Computed values

rock salt Al0.75Sc0.25N with P on 8.33% of the anion sites, fully relaxed Al36Sc12P4N44 supercell, one special quasi-random structure by r²SCAN+rVV10 -> ECN of P 5.7, average first-shell bond length of P 2.410 angstrom